DFT results

| Formula | Symmetry | System | Functional | Remark | Result |
|---|---|---|---|---|---|
| coincidence interface of C54 TiSi2(001) with Ti-terminated TiN(111) | - | matched at 7:19 surface cells, rotated by 4.2°, TiN strained by -3.1% and -3.6%, with a the shortest axis and c the longest | DFT (r2SCAN) | not checked against measurements; an idealized interface; the partner is strained, as a thick film wouldn't be; the interface was relaxed in a higher electronic state | work of separation for cohesive failure in the TiSi₂, leaving its interfacial layer bonded to the other side 2.94 J m-2 |
| wurtzite GaN | P63mc | vacancy of Ga, charge -1, spin 1, about Cs symmetry | hybrid DFT (HSE06) | - | net unpaired spin on all gallium atoms combined -0.03 electrons; net unpaired spin on all nitrogen atoms combined 2.03 electrons |
| dissociation step *CF₃C(O)CC(O)CF(O)O → *CF₃C(O)CCO + *OCFO on the (111) facet of Cu | - | - | rev-vdW-DF2 | this method missed its lab check | activation energy (Ea) relative to the adsorbed reactant state 0.50 eV |
| bare Ru(0001) surface | - | methoxo(methyl)bis(methylcyclopentadienyl)hafnium adsorbed on a full inhibitor layer of butanethiol (bound by BuSH → C4H9S* + ½ H2; 5.7 per nm²), 1.57 nm² cell | r2SCAN+rVV10 | not checked against measurements | ΔE_ads for the molecularly adsorbed state (negative = stable) -0.59 eV |
| amorphous In-Ga-Zn oxide (In:Ga:Zn = 1:1:4) | - | O atom (bonded to 2 Ga and 1 Zn; 3.82 Å from the defect) at interstitial H (charge +1; as a hydroxyl; nearest metals Zn at 2.5 Å, In at 2.6 Å, Ga at 2.7 Å, In at 2.8 Å and Zn at 2.9 Å) | LAK on r2SCAN geometries | such values missed their lab check; a learned potential made the glass | ¹⁷O quadrupolar coupling constant C_Q -4.43 MHz |
| hexagonal Ge | P6₃/mmc, no. 194 | Sb_Ge at the (0001) I3 (T2) stacking fault, charge +1, relative to its site in the bulk | r2SCAN (VASP) | not checked against measurements | relative energy of the site with local hexagonal stacking at a distance of 1.2 Å from the middle of the fault 0.008 eV; site energy ΔE in a cubic (ABC) stacking environment, 2.1 Å from the central plane of the planar defect 0.035 eV; site energy ΔE in a cubic (ABC) stacking environment, 4.5 Å from the central plane of the planar defect 0.038 eV; relative energy of the site with local hexagonal stacking at a distance of 5.3 Å from the middle of the fault 0.014 eV; relative energy of the site with local hexagonal stacking at a distance of 11.1 Å from the middle of the fault 0.001 eV |
| free pair of neutral iodine and thallium atoms | - | lowest electronic state found, relative to the separate atoms | scalar-relativistic PBE0 | not checked against measurements | interatomic potential energy U(r) at r = 0.4 Å 9113.2 eV; interatomic potential energy U(r) at r = 0.45 Å 6400.9 eV; interatomic potential energy U(r) at r = 0.5 Å 4655.8 eV; interatomic potential energy U(r) at r = 0.6 Å 2621.3 eV; interatomic potential energy U(r) at r = 0.7 Å 1527.1 eV; interatomic potential energy U(r) at r = 0.8 Å 930.2 eV |
| WCl6 adsorbed on bare Rh(111) | - | coverage 1.01 per nm², intact | r2SCAN+rVV10 | at best metastable, as a reacted form is lower in r2SCAN+rVV10 | deformation energy of the substrate 0.35 eV; E_def(adsorbate) 2.50 eV; interaction energy of the deformed adsorbate and surface -6.33 eV; nonlocal dispersion component of E_ads -0.98 eV |
| hexagonal BN | - | H interstitial paired with a H interstitial (Hᵢ–Hᵢ), at the measured lattice, charge -1, spin 1/2, about C2h symmetry, nucleus: B with 1 H at 1.41 Å and 3 N at 1.49 to 1.50 Å, 1.41 Å from the atom with the most spin, mean of 2 alike | r2SCAN on HSE06 geometries | this charge is never the stable one; in a test radical the isotropic part was over 25% off the all-electron value | isotropic component of the boron-11 hyperfine interaction 65.3 MHz; A_dip(¹¹B) (A∥ = A_iso + 2A_dip) 17.3 MHz |
| otherwise H-covered Ge(001) with a (2×1) reconstruction | - | reaction SiH2Cl2(g) → SiH2Cl* + Cl* (dissociative adsorption; SiH2Cl goes to the Ge atom and Cl to the Si atom) at the two atoms of one dimer (bare Ge and bare Si), 2.56 nm² cell | HSE06-D3(BJ)//r2SCAN+rVV10 with a ωB97M-V cluster correction | r2SCAN+rVV10 missed its lab check on barriers; a barrierless path may exist | activation energy from the adsorbed state 0.19 eV; apparent activation energy (TS relative to the separated reactants) -0.31 eV; reverse barrier 1.81 eV; overall kinetic barrier (largest cumulative energy climb between any state and a later one) 0.19 eV |
| InGaZnO₄ (amorphous, low density, 5.24 g/cm³) | - | Ga atom (with a share of the trapped electrons; neighbours O at 1.88, 1.89 and 1.90 Å; nearest metal Ga at 2.57 Å; 1.6 Å from the defect) at an O vacancy (charge 0; the missing O was bonded to 2 Ga and 2 Zn; nearest metals Ga at 1.5 Å, Ga at 1.6 Å, Zn at 2.5 Å, Zn at 3.3 Å and Zn at 3.6 Å) | HSE06 ΔSCF on r2SCAN geometries | not checked against measurements; a learned potential made the glass | XPS chemical shift ΔEb of the Ga 2p level relative to its mean in the defect-free film -0.38 eV |
| product complex of the gas-phase silylation Rh(C2H4)2Cp + SiH4 → Rh(C2H4)2(SiH3) + CpH | - | singlet | ωB97X-D3(BJ) | - | r(H–C) for the bond made in the reaction 1.10 Å; Mayer bond order (MBO) of the H–C bond created during the reaction 0.94 |
| a regular In-O bond near the interface of amorphous Al2O3 on bixbyite In2O3(001) | - | 0.6 Å into the bixbyite In2O3 from interface 2, total charge 0, reaction: In-O + H2 → In-H + H-O | r2SCAN + transition-state theory with a kT/h prefactor | one path at one site in one model; not checked against measurements | log10 of the forward rate constant (s⁻¹) from the ZPE-corrected barrier at 125 °C -4.0; log10 of the forward rate constant (s⁻¹) from the ZPE-corrected barrier at 400 °C 3.1 |
| Cl in place of one Si atom in the top plane of the Si-terminated Mo3Si(110) surface | - | Cl relaxes off the site | r2SCAN+rVV10 on rescaled rev-vdW-DF2 geometries | the same calculation in rev-vdW-DF2 missed its lab check on pure metals | substitutional formation energy E_f (μ_Cl from gaseous HCl minus 1/2 H₂, μ_Si from bulk solid Si) 0.59 eV; E_seg (vs. equivalent site 3.2 Å deep, negative when this site is preferred) -4.94 eV |
| Cl-passivated Si(111) | - | reaction SiCl2(g) + Cl* → SiCl3* (insertion in a surface bond) at a surface Si atom, 1.15 nm² cell | HSE06-D3(BJ)//r2SCAN+rVV10 with a ωB97M-V cluster correction | not checked against measurements | adsorption energy prior to reaction, negative for binding -0.34 eV; energy of the product relative to the separated reactants -0.67 eV |
| O-deficient orthorhombic Pca2_1 ZrO₂ with uncompensated vacancies on 4.69% of the O sites | - | stress-free, Zr32O61 cell | DFT (PBEsol) | not checked against measurements | one third of the trace of the static dielectric tensor at fixed strain 26.2; direction-averaged optical permittivity 6.38; static dielectric constant along the long a axis at fixed strain 23.4; constant-strain static dielectric constant, b-axis component 28.3; εcc(0) at fixed strain, c being the polar axis 26.9 |
| the gas-phase protolysis WOCl4 + HI → WOCl3I + HCl | - | - | ωB97X-D3(BJ) | - | S(products) − S(reactants) at 298 K and 1 bar 10.5 J/(mol K); change in zero-point energy on reaction 1.7 kJ/mol |
| Sc-for-Al substitution at the CSL interface of Al₃Sc(111) and N-terminated TiN(111) | - | one antisite atom per 0.87 nm², matched at 1:4 surface cells, rotated by 0°, TiN strained by -3.4% and -3.4% | DFT (r2SCAN) | this method missed its lab check; an idealized interface, with no sites tried inside the TiN; the conductor would break within itself first | ΔW_sep per antisite (Rice–Wang), antisite on the Al₃Sc fracture surface, negative if embrittling 1.02 eV; ΔW_sep, antisite on the Al₃Sc fracture surface, per unit area 0.19 J m-2 |
| cubic AlSb | - | substitutional Cu on the Al site (Cu_Al), charge -2, no free-carrier scattering, 1e20 defects/cm³ | HSE06 (partly with r2SCAN force constants) + T-matrix and Boltzmann transport | the same calculation in r2SCAN missed its lab check on dopants that give free carriers; the defect's scattering is probably a little low | lattice thermal conductivity κL at 200 K 50.1 W/m-K; lattice thermal conductivity κL at 400 K 28.2 W/m-K; lattice thermal conductivity κL at 600 K 19.5 W/m-K |
| reactant complex of the gas-phase reaction Mo(MeCp)(CO)(NO) + cyclo[NHSiH2NHSiH2] → MoH(cyclo[NSiH2NHSiH2])(MeCp)(CO)(NO) | - | singlet; second reactant: a molecular model of a silazane ring of two Si; surface modeled: silicon nitride | ωB97X-D3(BJ) | - | Mo–Si bond length (additional bond between the reactants) 2.53 Å; Mayer bond order of the extra molybdenum–silicon bond connecting the two reactant fragments 0.68; Mo–H bond length (additional bond between the reactants) 1.72 Å; Mayer bond order of the extra molybdenum–hydrogen bond connecting the two reactant fragments 0.54; C–Si bond length (additional bond between the reactants) 2.60 Å; Mayer bond order of the extra carbon–silicon bond connecting the two reactant fragments 0.15 |
| α-In2Se3-type monolayer of Ga2S3 in its polar form | - | the polar form is taken with its fourfold metal below and sixfold above, in an applied vertical field D/ε0, positive upward, atoms held fixed, steps are vacuum above minus below, without the applied field's own drop | DFT (LDA) | not checked against measurements | dipole potential step at E_ext = 2 V/nm -17.5 mV |
| bare W(100) surface | - | one impact of a neutral 25 eV He atom, incident along the normal, on a line that passes 1.19 Å from W at the top and 1.11 Å from W 1.5 Å below the top, slab at 0 K, depths below the host's highest atom, negative above it | r2SCAN molecular dynamics | one trajectory, not a mean | E_kin,proj(t = 12.4 fs) 13.28 eV; E_kin,proj(t = 13.8 fs) 4.50 eV; E_kin,proj(t = 20.1 fs) 16.90 eV; E_kin,proj(t = 26.4 fs) 21.80 eV; E_kin,proj(t = 30.4 fs) 22.78 eV; E_kin,proj(t = 36.2 fs) 23.18 eV |
| orthorhombic Y₃Os₈B₆ | Fmmm, no. 69 | r2SCAN structure, axes a < b < c | PBEsol + Boltzmann transport with a constant mean free path | the same calculation in r2SCAN missed its lab check | apparent charge-carrier density from the modulus of the mean Hall constant at 295 K 2.50 ×10²² cm⁻³; μH(295 K) per nm of mean free path 1.60 cm² V⁻¹ s⁻¹ |
| fourth intermediate in the aqueous cleavage of the Si-O bond of SiF3-OSi(NH2)3 (a cluster model of silicon oxynitride) by HF2⁻ | - | 3 further explicit waters, etchant at 1 mol/L, associative path; at this point: adduct | ωB97M-V/SMD//B3LYP-D4 | - | Si-O Wiberg bond order (bond to the leaving group) 0.69; partial charge on the central Si from IAO population analysis 2.05 e; IAO atomic charge on the departing O atom -1.02 e |